Calculated properties

* OH-terminated amorphous SiO2 (4.1 OH nm⁻²), etch step (*O)SiCl3 + HCl(g) + H2O(g) → *OH + H2O(g) + SiCl4(g) (HCl breaking the last Si-O back bond, with H2O as the proton's relay; once the site has reacted with 2 HCl), attack on the 1.61 Å bond of the Si with pre-reaction bonds to O (1.61 Å) and Cl (2.01, 2.03, 2.04 Å), in a cell of 1.45 nm²: HSE06-D3(BJ)//r2SCAN+rVV10 with a CCSD(T) cluster correction (remark: r2SCAN+rVV10 missed its lab check on barriers; one patch of a glass that a learned potential made; one site of one small amorphous model; the surface is metastable, as it has a lower form) E(TS) − E(separated reactants) 0.44 eV, reverse barrier height measured from the adsorbed product state 0.65 eV
* amorphous Al2O3 surface with an OH density of 7.2 nm⁻², reaction InMe3 → InMe2* + Me* (InMe3 = trimethylindium), simulation cell cross-section 1.11 nm²: ωB97M-V//r2SCAN+rVV10 (remark: r2SCAN+rVV10 missed its lab check on barriers; one patch of a glass that a learned potential made; the slab has a lower form) apparent barrier (transition state vs. separated reactants) -0.93 eV
* bare ruthenium(0001), reaction Ru(EtCp)2 → C14H17Ru* + H* (by C-H scission; Ru(EtCp)2 = bis(ethylcyclopentadienyl)ruthenium) at a full inhibitor layer of diethyl sulfide (bound by Et2S → C2H5S* + C2H5*; 2.5 per nm²), less one molecule per cell,, simulation cell cross-section 1.57 nm²: optB88-vdW//r2SCAN+rVV10 (remark: not checked against measurements; an unconfirmed saddle; the inhibitors move aside, over an unknown barrier) apparent barrier (transition state vs. separated reactants) -0.16 eV, activation energy Ea referenced to the adsorbed state 0.70 eV, shift of the transition-state energy by the inhibitor, inhibited less uninhibited surface, each at its best site 1.51 eV
* a-Si3N4 with an areal density of 4.3 per nm² for NH2 and 4.3 per nm² for NH, reaction [CH3O3S]* + Ru(tmm)(CO)3 → [CH3O3S]Ru(tmm)(CO)2* + CO (Ru(tmm)(CO)3 = tricarbonyl(trimethylenemethane)ruthenium) at a full inhibitor layer of methanesulfonic acid (bound by MeSO3H + NH2* → CH3SO3* + NH3; 3.4 per nm²), simulation cell cross-section 1.16 nm²: ωB97M-V//r2SCAN+rVV10 (remark: not checked against measurements; an unconfirmed saddle; its edge-sharing tetrahedra may be unusually reactive; one patch of a glass that a learned potential made; the slab has a lower form) apparent barrier (transition state vs. separated reactants) 1.11 eV, activation energy Ea referenced to the adsorbed state 1.85 eV
* amorphous SiBCN with 8% H (modelled as Si28B24N54C8H10), reaction B-C + H2 → B-H + H-C of one molecule with one B-C bond, mean over 3 typical bonds: PBE0-D3(BJ) on r2SCAN+rVV10 geometries (remark: barely checked against measurements; the glass is a bond-switching model; this glass's gap and easiest reactions may be those of defects; probably about 0.2 eV too low, to judge by coupled cluster on molecules) barrier height ΔE‡ relative to the infinitely separated molecule and glass 1.95 eV, barrier height from the molecule's lowest-energy configuration adjacent to the bond 1.98 eV
* bare tungsten(110), reaction RuCp2 → Ru(C5H5)* + C5H5* (RuCp2 = bis(cyclopentadienyl)ruthenium), simulation cell cross-section 1.13 nm²: optB88-vdW//r2SCAN+rVV10 (remark: r2SCAN+rVV10 missed its lab check on barriers; a higher saddle may lie on the way; crowded by its periodic images) apparent barrier (transition state vs. separated reactants) -3.02 eV, largest on-path barrier, referenced to a local minimum along the path 0.46 eV
* bare Mo(110), reaction Mo(cht)(CO)3 → Mo(cht)(CO)2* + CO* (Mo(cht)(CO)3 = tricarbonyl(cycloheptatriene)molybdenum) at a full inhibitor layer of aniline (bound by aniline → C6H6N* + ½ H2; 2.6 per nm²), less one molecule per cell,, 1.54 nm² cell: optB88-vdW//r2SCAN+rVV10 (remark: not checked against measurements; a spectator ligand has slipped on or left its metal; an unconfirmed saddle) apparent barrier (transition state vs. separated reactants) -3.39 eV, activation energy Ea referenced to the adsorbed state 1.15 eV, shift of the transition-state energy by the inhibitor, inhibited less uninhibited surface, each at its best site 1.25 eV
* bare (100) face of TiN, reaction Mo(PhEt)2 → Mo(PhEt)* + PhEt* (Mo(PhEt)2 = bis(ethylbenzene)molybdenum) at a full inhibitor layer of pyridine (bound by pyridine → C5H4N* + ½ H2; 4.5 per nm²), less one molecule per cell,, simulation cell cross-section 1.78 nm²: r2SCAN+rVV10 (remark: not checked against measurements; a structure isn't fully relaxed; from a constrained structure, not a true saddle) apparent barrier (transition state vs. separated reactants) 4.61 eV, shift of the transition-state energy by the inhibitor, inhibited less uninhibited surface, each at its best site 4.64 eV